DFT results

According to transition-state theory on r2SCAN+rVV10, the reaction N-H* + SiH3(NSi2H6) → N-SiH3* + disilazane on amorphous Si<sub>3</sub>N<sub>4</sub> surface with 4.3 NH<sub>2</sub> nm⁻² and 4.3 NH nm⁻² (1.16 nm² slab cell, gas phase at 10 Pa) (remark: this method missed its lab check on sticking probabilities; its edge-sharing tetrahedra may be unusually reactive; one patch of a glass that a learned potential made; the slab has a lower form; with estimated vibrations) has a log10 of the site-normalized net reaction rate in s⁻¹ at 150 °C, with competing channels neglected of -5.3, a log10 of the site-normalized net reaction rate in s⁻¹ at 250 °C, with competing channels neglected of -4.5, a log10 of the site-normalized net reaction rate in s⁻¹ at 350 °C, with competing channels neglected of -4.0 and a log10 of the site-normalized net reaction rate in s⁻¹ at 450 °C, with competing channels neglected of -3.6.